Compound; System; Functional; Remark; Internuclear distance r between the attacked silicon and the leaving hydrogen [angstrom]; Si–O distance (attacked atom to the molecule's O) [angstrom]; d(O_molecule–H_transferred) [angstrom]; Leaving-H to transferred-H distance [angstrom]
H12Si108 model of a-Si:H with 10% H; reaction Si-H + CH3OH → Si-OCH3 + H2 of one molecule with one Si-H bond, at one 1.5 Å bond picked as typical, with the attacked Si bonded to H at 1.50, Si at 2.38, Si at 2.39 and Si at 2.41 Å, and the leaving H to 1 Si, with the molecule beside it, before it reacts; r²SCAN+rVV10; a learned potential made the glass; 1.50; 5.46; 0.97; 4.17